First-principles data

Crystal; System; Theory; Remark; E_seg relative to a substitutional site in bulk NiAl (negative if bound) [eV]
aluminum atom replacing nickel at the Σ3 [1-10](112) symmetric tilt grain boundary in NiAl of CsCl type; Ni site at 1.3 Å from the GB plane, 1 antisite/0.80 nm²; r²SCAN; not checked against measurements; -0.50